Computed values

Task: estimate the hybrid DFT (HSE06) result for the (11-20) surface of ZnMoN2 [P63/mmc] (7.2 Å film) (remark: doubtful: it includes the strain energy of another functional's geometry).
Answer: surface energy γ 2.71 J/m²

Q: What does hybrid DFT (HSE06) give for Ba2AgSbO6(100) surface [I4/m, #87] (5.6 Å thin film)?
A: The surface energy γ is 0.85 J/m².